Simulation summary

When Al₂CoIr₂HfTi₂ in P-4m2 is calculated with MACE-MPA-0 (machine-learned potential), the formation enthalpy is -0.67 eV/atom.
We ran r2SCAN meta-GGA on CoRuCu16 in C2/m (remark: doubtful: it includes the strain energy of another functional's geometry) and found that its formation enthalpy is 0.09 eV/atom.
We ran r2SCAN meta-GGA on SmLiS₂ in R-3m and found that its formation enthalpy is -1.93 eV/atom.
When NbTiC in P-3m1 (P-3m1 configuration, 12% heteroatomic pairs) is calculated with HSE06 hybrid DFT (remark: doubtful: it includes the strain energy of another functional's geometry), the formation enthalpy is -0.70 eV/atom.
When PtTaTe₄ in P2/m is calculated with rev-vdW-DF2, the formation enthalpy is -0.21 eV/atom.
We ran r2SCAN meta-GGA on Ir₄AgPt₂Ru in R-3m and found that its formation enthalpy is 0.50 eV/atom.
We ran r2SCAN-L on TiLaP₂ in R-3m and found that its formation enthalpy is -1.37 eV/atom.
We ran DFT-LDA on Co₆NiGe in P-6m2 and found that its formation enthalpy is -0.06 eV/atom.